Simulation summary

DFT-HSE06 gives Co on Ga's site in InGaZnO4 [P2/m] (Ga and Zn ordered in rows, charge -1, spin 3/2, about Cs symmetry) an integrated spin density summed over all Co sites of 2.74 electrons, an integrated spin density summed over all Ga sites of 0.01 electrons, an integrated spin density summed over all In sites of 0.00 electrons, an integrated spin density summed over all O sites of 0.24 electrons and an integrated spin density summed over all Zn sites of 0.01 electrons.